According to MACE-MPA-0 (machine-learned potential), TiSiO4 (I41md) has a lowest q = 0 optical phonon frequency ν_opt (minus sign if imaginary) of 152.8 cm⁻¹.
At the PET-OMat-S (machine-learned potential) level, ordered CdS0.5Se0.5 (P3m1) (with the lattice vectors of Hg2SSe) shows a lowest q = 0 optical phonon frequency ν_opt (minus sign if imaginary) of 41.89 cm⁻¹.
According to PET-OMat-S (machine-learned potential), In5GaSb6 (C2/m) has a lowest q = 0 optical phonon frequency ν_opt (minus sign if imaginary) of -33.80 cm⁻¹.
At the PBE+D4 level, AlN (Fm-3m) (biaxially strained by +0.8% in the (111) plane) shows a lowest q = 0 optical phonon frequency ν_opt (minus sign if imaginary) of 459.5 cm⁻¹.